First-principles data

[DFT-r2SCAN] TiSnPtSe6 [P312] (remark: doubtful: it includes the strain energy of another functional's geometry): formation enthalpy = -0.67 eV/atom
[SevenNet-0 (machine-learned potential)] Ti7AlO12 [P1]: formation enthalpy = -2.86 eV/atom
[revTPSS] Al2YBiO6 [Cm] (remark: doubtful: it includes the strain energy of another functional's geometry): formation enthalpy = -2.66 eV/atom
[HSE06+D3(BJ)] TaSn2S3Se3 [Cm] (remark: doubtful: it includes the strain energy of another functional's geometry): formation enthalpy = -0.63 eV/atom
[OFR2] SnPb2Se4 [Cm] (remark: doubtful: it includes the strain energy of another functional's geometry): formation enthalpy = -0.40 eV/atom
[DFT-PBEsol] Fe3Co5Pt [Imm2]: formation enthalpy = 0.01 eV/atom
[DFT-PBEsol] Sc4RhPt2Zn [R-3m]: formation enthalpy = -0.97 eV/atom
[DFT-PBEsol] PdPtF8 [Imm2]: formation enthalpy = -1.22 eV/atom